Simulation summary

Q: What does MACE-MPA-0 (machine-learned potential) give for MgZnGa2Al2O8 [Imm2]?
A: The Voigt–Reuss–Hill shear modulus is 83.30 GPa, the modulus of elasticity (Hill average) is 215.6 GPa, the highest zone-center phonon frequency of the computed cell is 685.9 cm-1, the VRH Poisson's ratio is 0.294, the isotropic aggregate VP is 7.753 km s⁻¹ and the isotropic aggregate VS is 4.186 km s⁻¹.

Task: estimate the PET-OMat-S (machine-learned potential) result for YLuS2Te [C2].
Answer: Voigt–Reuss–Hill shear modulus 23.66 GPa, modulus of elasticity (Hill average) 60.97 GPa, ΔH_mix relative to Lu₂S₂Te (Immm) and Y₂S₂Te (Immm) 2.162 meV per atom, VRH Poisson's ratio 0.288, isotropic aggregate VP 3.934 km s⁻¹ and isotropic aggregate VS 2.146 km s⁻¹

Q: What does SevenNet-l3i5 (machine-learned potential) give for In₂Ni₂Ca [I4/mmm, #139]?
A: The Voigt–Reuss–Hill shear modulus is 17.70 GPa, the modulus of elasticity (Hill average) is 49.39 GPa, the C11 is 100.3 GPa, the C12 is 55.79 GPa, the C13 is 74.74 GPa and the C33 is 102.3 GPa.

Task: estimate the PET-OMAD-S (machine-learned potential) result for KCdBi [P4/nmm].
Answer: Voigt–Reuss–Hill shear modulus 11.51 GPa, modulus of elasticity (Hill average) 29.07 GPa, C11 44.65 GPa, C12 11.80 GPa, C13 11.56 GPa and C33 28.72 GPa

Task: estimate the PET-MAD-S 1.6 (machine-learned potential) result for Zn₂Cd₃Te₅ [Cm, #8].
Answer: Voigt–Reuss–Hill shear modulus 16.45 GPa, modulus of elasticity (Hill average) 43.55 GPa, highest zone-center phonon frequency of the computed cell 175.2 cm-1, VRH Poisson's ratio 0.324, isotropic aggregate VP 3.335 km s⁻¹ and isotropic aggregate VS 1.702 km s⁻¹

Task: estimate the DFT (r2SCAN) result for Cu₂Na₂Rb₂SbP [Pm, #6].
Answer: Voigt–Reuss–Hill shear modulus 10.25 GPa, modulus of elasticity (Hill average) 27.18 GPa, VRH Poisson's ratio 0.327, isotropic aggregate VP 3.205 km s⁻¹, isotropic aggregate VS 1.627 km s⁻¹ and Debye temperature from elastic constants 181.8 K

Task: estimate the HSE06+D3(BJ) result for Ca₂HFCl₂ [P-4m2, #115].
Answer: Voigt–Reuss–Hill shear modulus 32.63 GPa, modulus of elasticity (Hill average) 82.24 GPa, C11 107.3 GPa, C12 31.41 GPa, C13 43.45 GPa and C33 69.40 GPa

Q: What does MACE-MPA-0 (machine-learned potential) give for FeVTa [P4/nbm, #125]?
A: The Voigt–Reuss–Hill shear modulus is 57.20 GPa, the modulus of elasticity (Hill average) is 153.9 GPa, the C11 is 263.9 GPa, the C12 is 141.5 GPa, the C13 is 110.6 GPa and the C33 is 241.2 GPa.